Simulation summary

compound; case; theory; remark; result
Sn_4 on Ru(0001) with 1 ML of H in fcc hollows; most stable cluster geometry obtained, surface reaction not included; RPBE; the same calculation in r2SCAN+rVV10 missed its lab check; "mean adsorption energy per atom relative to free atoms (positive = exothermic) 2.80 eV; splitting energy into 2-atom + 2-atom adsorbed clusters -0.02 eV"
Nb_2/(2×1)-O/Mo(110) (θ_O = 0.5 ML, O at 3-fold hollow sites); lowest-energy isomer located, incl. any surface reaction; PBEsol; "the same calculation in r2SCAN+rVV10 missed its lab check; it reacts with the surface, and a lower structure may well be missing; the program warned about an electronic state"; mean adsorption energy per atom relative to free atoms (positive = exothermic) 7.48 eV